Calculated properties

Calculations on Sr2N [R-3m, rhombohedral] (crystal structure from r2SCAN) with r²SCAN (remark: without dispersion, so weakly bound layers or chains may lie too far apart) yield an average Fermi velocity of 5.20 ×10⁵ m/s.